Calculated properties

CuYTe2 (space group P3m1, trigonal) / r²SCAN / bulk modulus: 54 GPa
TlLaSe2 (space group Fd-3m), (100) surface / r2SCAN+rVV10 / ionization potential: 4.5 eV